| compound | system | theory | remark | log₁₀ of the uptake selectivity ratio, TiN(100) over HfO2, at 150 °C | log₁₀ of the uptake selectivity ratio, TiN(100) over HfO2, at 250 °C |
|---|---|---|---|---|---|
| clean TiN(100) versus amorphous HfO2 with a surface OH density of 6.7 per nm² | initial uptake of tetrakis(dimethylamido)hafnium after the inhibitor butylphosphonic acid (100 Pa; a layer with a one-molecule gap in each cell wherever it stays), precursor at 10 Pa | transition-state theory on r²SCAN+rVV10 (no better than guessing on published processes) | this method missed its lab check on sticking probabilities; first steps on ideal surfaces, not a film's selectivity; one patch of a glass that a learned potential made; this approach missed its lab check on selectivity; uptake on HfO2 may be too high; uptake on TiN(100) is rough | -22.5 | -19.4 |